Compound  Symmetry  Case  Functional  Remark  Result
RbPS3  Immm, #71  -  HSE  -  mean atomic volume 29.9 A^3/atom
TiClI2  Ama2, #40  -  rVV10  -  N(E) within ~0.4 eV of E_F 0.933 states/eV per atom; spin polarization near E_F 24.40 %; largest local magnetic moment (spin contribution) 0.147 μB
AuCu3In  Imma, #74  -  GGA-PBEsol  -  bulk modulus K 139 GPa
ZrVO4F  C2/m, #12  point defect Zr_{V}^{×}, 28 atoms per supercell, pure elements as reference  r²SCAN  -  formation enthalpy 0.95 eV
Ti6SnSb2(10-10)  P-62m, #189  d_slab = 6.2 Å  DFT-LDA  -  N(E) within ~0.2 eV of E_F 1.771 states/eV per atom
MgCd3Sn2O8  Imm2  Sb substituting for Sn, 1 in 4  MACE-MPA-0 (machine-learned potential)  -  substitution energy 0.74 eV
Y3Sc2In2N7  R3m, #160  point defect Y_{Sc}^{×} (site 2 of 2), 42-atom host supercell  HSE  -  calculated maximum bandgap in the neighbourhood of the Fermi energy 1.900 eV; calculated HOMO-LUMO gap 1.900 eV
Fe4CoPd2Ni  P4/mmm, #123  point defect Va_{Fe}^{×}, 32 atoms per supercell, pure elements as reference  r²SCAN  -  formation enthalpy 1.45 eV
Lu2Ni2In  -  film, in (100) orientation,, thickness ≈ 7 Å  WC  -  N(E) within ~0.2 eV of E_F 0.742 states/eV per atom
BaMg6Sn2  P4/mmm, #123  point defect Ag_{Mg} (14-fold site), 1/24 substitution  MS1  -  N(E) within ~0.4 eV of E_F 0.338 states/eV per atom
TaIr  Pmma, #51  point defect Cu_{Ir} (site 1 of 2), 1/12 substitution  DFT-LDA  doubtful: it includes the strain energy of another functional's geometry  substitution energy 1.44 eV
CsAcS2  R3m  (11-20) surface, 6.6 Å film  mBEEF  -  ionization potential 4.09 eV
Ti4CoCu3  P4mm, #99  -  GGA-PBEsol  -  N(E) within ~0.4 eV of E_F 0.901 states/eV per atom
Mg4IrRhSn2  P-6m2, #187  point defect Ni_{Rh}, 1/4 substitution  BLYP  doubtful: it includes the strain energy of another functional's geometry  substitution energy 0.72 eV
ordered Mg0.5Cd0.5S(100)  Pna21, #33  d_slab = 10.6 Å  SCAN  -  ionization potential 6.47 eV
Mo3Zn2N(001)  P4132, #213  d_slab = 10.1 Å  DFT-LDA  -  calculated E_gap 0.00 eV
Ba2N2F(010)  C2/c, #15  d_slab = 8.2 Å  r²SCAN+SOC  -  electron affinity (EA) 0.98 eV
Hf5VC2N4  P3m1, #156  point defect Va_{N}^{×} (site 4 of 4), 48 atoms per supercell, pure elements as reference  GGA-PBEsol  -  formation enthalpy 1.91 eV
ordered Cd0.5Zn0.5I2  P-4m2, #115  point defect Te_{I} (next to 2 Cd), 1/16 substitution  r²SCAN+D3(BJ)  -  substitution energy 1.80 eV
Ta2CN(11-20)  P-6m2, #187  d_slab = 7.4 Å  r²SCAN+SOC  doubtful: it includes the strain energy of another functional's geometry  specific surface energy 2.96 J/m²
CuBiO3  -  (001) film, about 13 Å thick (on the ordered crystal's own axes), with As for the outermost Bi  GGA-PBEsol  -  ionization potential 6.29 eV
Nb8Fe  Fmmm  -  TASK  -  N(E) within ~0.2 eV of E_F 0.926 states/eV per atom
cubic inverse perovskite Ba3SnN  -  point defect Sn_{i}^{×}, 40 atoms per supercell, pure elements as reference  r²SCAN  -  formation enthalpy -0.62 eV
Sr2PtAl(11-20)  R3m, #160  d_slab = 10.8 Å  MACE-MPA-0 (machine-learned potential)  -  specific surface energy 0.53 J/m²
CaSc4Pd5  P4/mmm, #123  -  HSE  doubtful: it includes the strain energy of another functional's geometry  formation energy per atom -1.01 eV atom⁻¹
K2CaCdSb2  P-4m2, #115  point defect Sn_{Sb}, 1/8 substitution  mBEEF  -  total spin moment per cell 1 μB; largest local magnetic moment (spin contribution) 0.317 μB
hexagonal GeSb4Te7  P-3m1, #164  point defect Si_{Sb} (site 1 of 2), 1/16 substitution  DFT-LDA  doubtful: it includes the strain energy of another functional's geometry  substitution energy 0.32 eV
BaMgAuGa2(100)  Imm2, #44  d_slab = 11.1 Å  r²SCAN  -  specific surface energy 0.90 J/m²
W2TiMoTe8  P-6m2, #187  point defect Va_{Te}^{×} (site 4 of 4), 36-atom host supercell  r²SCAN+rVV10  -  mean radial shift ⟨Δr⟩ of the defect's first neighbours (negative if inward) 0.814 Å; maximum change in position of a host atom 1.760 Å
TiAl  Pmma, #51  point defect Mo_{Ti} (next to 6 Al and 6 Ti), 1/16 substitution  r²SCAN  -  substitution energy 0.04 eV
Ti4In3(10-11)  P63/m, #176  d_slab = 7.8 Å  vdW-DF3-opt1  -  N(E) within ~0.2 eV of E_F 1.275 states/eV per atom
BaAg2GeS4  I222, #23  -  PET-OMat-S (machine-learned potential)  -  formation energy per atom -0.79 eV atom⁻¹